compound; space group; case; theory; remark; result; lab value
ordered Ba0.5Sr0.5; Pm-3m, No. 221; -; PET-OMAD-S (machine-learned potential); -; compression modulus 10 GPa; -
ordered Bi2S1.5Te1.5; -; As atom occupying a S lattice site (AsS) (3-fold site) in a sheet, 1 in 6; LDA; doubtful: the moment doesn't fit the electron count, so bands are partly filled on this k-mesh; "net spin magnetisation per cell 0.781 μB; maximum local spin moment 0.099 μB"; -
rhombohedral Bi; R-3m; (11-20) surface, 13.7 Å film; PW91; -; DOS near E_F (about ±0.2 eV) 0.311 states/eV per atom; -
cubic Y2O3; -; Sc atom occupying an Y lattice site (ScY) (site 2 of 2), 1 in 16; SevenNet-l3i5 (machine-learned potential); -; ΔE_sub 0.19 eV; -
TiMo6; C2/m, No. 12; (110) surface plane, 8.6 Å film; LDA; -; DOS near E_F (about ±0.2 eV) 0.905 states/eV per atom; -
ordered InSe0.5S0.5; P-3m1, No. 164; two-dimensional crystal, 2 layers; PBEsol+D3; -; electron affinity χ 4.91 eV; -
SrPbTe2; R-3m, No. 166; (11-20) surface plane, 9.4 Å film; HSE06@PBE; -; valence band maximum below the vacuum level 4.97 eV; -
HfTiSi4; F222; -; PET-MAD-S 1.6 (machine-learned potential); -; lowest zone-center optical phonon frequency (negative if imaginary) 153.7 1/cm; -
IrO2; Pa-3, No. 205; (110) surface plane, 8.6 Å film; PBEsol; -; E_vac − E_F 5.25 eV; -
TiNbO4; Pmma; neutral Ti-on-Nb antisite, 24-atom cell; r2SCAN; -; DOS near E_F (about ±0.4 eV) 0.568 states/eV per atom; -
ordered HfSnSe1.5S2.5; Cm, No. 8; -; PBE+D3(BJ); -; "ρ_calc 5.835 g/cm^3; nearest-neighbor distance averaged over all atoms 2.595 Å; lattice parameter a 24.70 Å; b-axis length 3.693 Å; lattice constant c 6.382 Å; conventional unit-cell parameter β 104.2 deg"; -
WSSe; P-3m1, No. 164; two-dimensional crystal, 4 layers; LDA; -; valence band maximum below the vacuum level 4.75 eV; -
YNbPd; -; slab model of the (110) surface, about 9 Å thick, with Au for the outermost Pd; vdW-DF-cx; -; E_vac − E_F 3.55 eV; -
HfCoSi; F-43m, No. 216; (110) surface plane, 6.1 Å film; r2SCAN+rVV10; doubtful: it includes the strain energy of another functional's geometry; surface formation energy 2.24 J/m2; -
WSeTe; -; In atom occupying a W lattice site (InW) in a sheet, 1 in 12; HSE06; doubtful; net spin magnetisation per cell 1 μB; -
3C-Ag; -; (001) surface plane, 8.1 Å film; CHGNet 0.3.0 (machine-learned potential); -; surface formation energy 0.56 J/m2; Ag (Fm-3m): mean surface energy = 1.14 J/m² (crystal-vapour)
TiSiO4; Cmmm, No. 65; (100) surface plane, 12.5 Å film; HSEsol; -; calculated E_g (direct) 2.738 eV; -
zinc-blende CuCl; F-43m; -; LDA; doubtful: it includes the strain energy of another functional's geometry; formation energy from the elements -0.50 eV/atom; formation enthalpy = -134.7 kJ/mol, or -0.698 eV/atom (zincblende, 298 K)
CoIr3C; P4/mmm; -; PET-OMat-S (machine-learned potential); -; formation energy from the elements 0.48 eV/atom; -
LaYAuCuO4; P-6m2; Mn substituting for Cu, 1 in 6; PBEsol; doubtful; maximum local spin moment 3.125 μB; -
ordered Hf0.5Zr0.25Ti0.25O2; Pmm2, No. 25; N atom occupying an O lattice site (NO) (site 6 of 8), 6.25% N; r2SCANh; -; "calculated energy gap between occupied and unoccupied states 2.039 eV; net spin magnetisation per cell 1 μB; maximum local spin moment 0.547 μB"; -
Ba2SrCaTi4O12; I4/mmm; -; HSE06; -; calculated band-gap energy 3.17 eV; -
ordered GaTe0.5Se0.5; P6_3mc, No. 186; two-dimensional crystal, 1 layer; LDA; -; cleavage energy E_cl 0.16 J/m2; -
Sb2Se3; -; two-dimensional crystal; PBEsol; -; "lattice parameter a 3.992 Å; nearest-neighbor distance averaged over all atoms 2.815 Å; thickness excluding van der Waals radii 6.838 Å; mean bond length at the Sb site for 6-fold coordination 2.872 Å"; -
LaLuO3; P3m1, No. 156; (11-20) surface plane, 7.5 Å film; LAK; -; electron affinity χ 1.21 eV; -
Au4In4SnSb3; Amm2, No. 38; -; r2SCAN; -; mean bond length at the Sb site for 4-fold coordination 2.924 Å; -
HfSeTe; P3m1, No. 156; two-dimensional crystal, 3 layers; optB86b-vdW; -; E_vac − E_F 4.98 eV; -
AlRhCo2; Pmmm; (110) surface, 6.3 Å film; LDA; -; "DOS near E_F (about ±0.2 eV) 1.338 states/eV per atom; spin polarization ratio near the Fermi energy -43.43 %; maximum local spin moment 1.385 μB"; -
CdPdO2; Pmna, No. 53; (110) surface plane, 3.5 Å film; PBE; -; calculated E_g (direct) 0.753 eV; -
Pt3Se4Te2; C2/m, No. 12; (010) surface plane, 5.8 Å film; PBEsol; -; E_vac − E_F 5.26 eV; -
Rb2CaSnCl5Br; Amm2, No. 38; -; PBEsol; -; formation energy from the elements -1.81 eV/atom; -
Al6N5P; P3m1, No. 156; neutral N vacancy defect (VN) (site 5 of 5), 36-atom cell; r2SCAN; -; DOS near E_F (about ±0.4 eV) 0.142 states/eV per atom; -